Computed values

r2SCAN+rVV10 predicts that a-Si₀.₈₆Y₀.₁₄O₀.₄N₁.₀₂ (remark: a learned potential made the glass) has a harmonic phonon specific heat at 500 K of 0.829 kJ/(kg K) and a harmonic phonon specific heat at 600 K of 0.885 kJ/(kg K).

r2SCAN+rVV10 gives a-B₃₄H₁₃Si₅₃ (2.191 g/cm3) (remark: a learned potential made the glass; this method failed its lab check; its conductivities tend to be low) a vibrational thermal conductivity at 600 K in the Allen–Feldman model of 0.688 W/m·K.

r2SCAN+rVV10 predicts that amorphous Ge15In13Se72 (remark: a learned potential made the glass) has a density (d) of 4.608 g/cm3, a modulus of elasticity in tension of 18.106 GPa, a CN_avg of 2.763, an average bond distance of 2.491 Å and a formation energy per atom of -0.247 eV/atom.

HSE06 hybrid DFT predicts that interstitial N in amorphous Si4O5N2 (remark: this method failed its lab check in oxides; a learned potential made the glass; HSE06 spreads holes too much in silica) has a standard deviation of the (+1/0) trap level above EV among sites of 0.48 eV, a standard deviation of the (0/-1) trap level above EV among sites of 0.76 eV and a standard deviation of the (-1/-2) trap level above EV among sites of 0.84 eV.

r2SCAN meta-GGA gives a-Al₂O₃-TiO₂-Ta₂O₅-HfO₂ (molar ratio 37.6:40.6:12.8:9) (remark: a learned potential made the glass) a static dielectric constant of 13.997.

HSE06 hybrid DFT gives a substitutional C impurity at the Al site (C_Al) in a-Al₄₀O₆₀ (mean of the individual site values) (remark: this method failed its lab check; a learned potential made the glass) a (+/0) donor level above the valence band of 4.08 eV, a (+/0) donor level below the conduction band of 1.39 eV, a (0/−) acceptor level above the valence band of 3.19 eV, a (0/−) acceptor level below the conduction band of 2.28 eV, a (+/−) transition level above the valence band of 3.63 eV and a (+/−) transition level below the conduction band of 1.83 eV.

r2SCAN+rVV10 predicts that a-Al₂O₃-P₂O₅ (molar ratio 78:22) (remark: a learned potential made the glass) has a density (d) of 2.892 g/cm3, a modulus of elasticity in tension of 113.469 GPa, a cation coordination number (mean) of 4.367, an average bond distance of 1.744 Å and a formation energy per atom of -3.012 eV/atom.

r2SCAN+rVV10 predicts that a-Se₃₈Te₃₃As₂₉ (remark: a learned potential made the glass) has a harmonic phonon specific heat at 100 K of 0.201 kJ/(kg K), a harmonic phonon specific heat at 150 K of 0.231 kJ/(kg K), a harmonic phonon specific heat at 200 K of 0.244 kJ/(kg K), a harmonic phonon specific heat at 250 K of 0.252 kJ/(kg K), a harmonic phonon specific heat at room temperature of 0.256 kJ/(kg K) and a harmonic phonon specific heat at 400 K of 0.260 kJ/(kg K).

r2SCAN with HSE06's shift gives a-Ge₃₉Sb₂₈Se₂₀Te₁₃ (remark: a learned potential made the glass; this method failed a lab check: Tauc gap, between like materials) a calculated band gap energy by the Tauc method of 0.480 eV.

r2SCAN+rVV10 gives amorphous Ti89Nb11 oxide (remark: a learned potential made the glass) a high-frequency dielectric constant ε∞ of 5.54 and a static dielectric constant of 32.8.

r2SCAN+rVV10 predicts that a-Si₀.₆₉Mg₀.₃₁O₁.₁₃N₀.₃₈ (remark: a learned potential made the glass; this method failed its lab check; its conductivities tend to be low) has a vibrational thermal conductivity at 100 K in the Allen–Feldman model of 0.500 W/m·K, a vibrational thermal conductivity at 150 K in the Allen–Feldman model of 0.743 W/m·K, a vibrational thermal conductivity at 200 K in the Allen–Feldman model of 0.915 W/m·K, a vibrational thermal conductivity at 250 K in the Allen–Feldman model of 1.04 W/m·K, a vibrational thermal conductivity at 400 K in the Allen–Feldman model of 1.25 W/m·K and a vibrational thermal conductivity at 500 K in the Allen–Feldman model of 1.32 W/m·K.

r2SCAN with HSE06's shift predicts that amorphous Nb51Zn26Ti23 oxide (remark: a learned potential made the glass) has a calculated band gap energy by the Tauc method of 4.232 eV and a refractive index at a wavelength of 633 nm of 2.196.

HSE06 hybrid DFT predicts that Fe on Si's site in amorphous SiO2 (mean over sites) (remark: this method missed its lab check; a learned potential made the glass; HSE06 spreads holes too much in silica; often inside a band) has a vertical trap level above the valence band edge for q = 0 → +1 of -0.37 eV, an E_CBM − ε_vert(0→+1) of 7.87 eV, a vertical trap level above the valence band edge for q = -1 → -2 of 8.29 eV and an E_CBM − ε_vert(-1→-2) of -0.80 eV.

r2SCAN meta-GGA gives amorphous Y43Hf24Zr23Al10 oxide (remark: a learned potential made the glass) a static dielectric constant of 20.920.

r2SCAN+rVV10 gives a-Al₂O₃-SiO₂-HfO₂ (molar ratio 32.5:37.1:30.5) (remark: a learned potential made the glass) a Born effective charge averaged over Al atoms of 2.85 e, a Born effective charge averaged over Hf atoms of 4.50 e, a Born effective charge averaged over O atoms of -1.92 e and a Born effective charge averaged over Si atoms of 3.32 e.

r2SCAN+rVV10 predicts that a-Ge₃₆Sb₃₄Te₃₀ (remark: a learned potential made the glass; this method failed its lab check; its conductivities tend to be low) has a vibrational thermal conductivity at 600 K in the Allen–Feldman model of 0.171 W/m·K.